Simulation summary

Compound & Space group & Method & Result \\
\hline
La₂Ir₇ & #166 & r2SCAN & L* 84; CIELAB a* -2; CIELAB b* (+ yellow, − blue) 5; chroma C* 5 \\
Sr₃NpZr₂N₆ & #12 & r2SCAN & unsigned on-site spin magnetic moment (Np, w/ SOC) 2.34 Bohr magnetons \\
Y₆Te₃Se₂ & #166 & r2SCAN+rVV10 & total spin magnetic moment with spin-orbit coupling 0.54 μB per formula unit \\
SrFe₂O₄ & #11 & r2SCAN+U shifted to the HSE06 gap & long-wavelength index of refraction 2.09; electronic contribution to the dielectric constant 4.38; n(589 nm) 2.18; Δn (long-wavelength limit) 0.095; optical birefringence at 589 nm 0.135; Abbe no. 15 \\
bowieite (Rh₂S₃) & - & GW (G0W0@r2SCAN) & Z_VBM 0.75; Z(CBM) 0.73 \\
ZnNi₂O₃(O₂) & #59 & r2SCAN+U+rVV10 & log-log slope of magnetic moment versus volume 0.16; hydrostatic bulk modulus 34.4 GPa \\
Zr₃Co₂Ga₃ & #63 & r2SCAN & net magnetization 0.00 Bohr magnetons per atom \\
ordered SrPt₃Sn₀.₅Si₀.₅ & #12 & r2SCAN & mean Sr Bader volume 19.0 Å^3; mean Pt Bader volume 24.7 Å^3; mean Sn Bader volume 19.8 Å^3; mean Si Bader volume 9.9 Å^3 \\
Ag₂Zn₉Ga & #123 & r2SCAN & ħω_p (intraband, unscreened) 8.63 eV; lowest unscreened intraband plasma energy over electric-field directions 7.43 eV; energy of the lowest-lying plasmon 11.67 eV; −ε′/ε″ (633 nm) 3.0; solar absorptance at zero transmittance 12 %; T_lum (film thickness 10 nm) 21 % \\
RbNaAgSb & P21/m & HSE06 & calculated minimum direct energy gap 1.47 eV; calculated Eg^SOC 0.99 eV; calculated SOC-corrected minimum direct gap 1.37 eV \\
Na3GaCr2O6 & C2/m & r2SCAN+U & Ga–O nearest-neighbor distance 2.01 Å; Cr–O nearest-neighbor distance 2.02 Å; Na–O nearest-neighbor distance 2.35 Å \\
YPd₂In₂ & #11 & r2SCAN & bulk modulus 97 GPa \\